DFT results

We ran PET-MAD-S 1.6 (machine-learned potential) on tetragonal Al$_2$BaHfO$_6$ [P4/mmm, No. 123] (at 5 GPa) and found that its volume is 10 Å³/atom.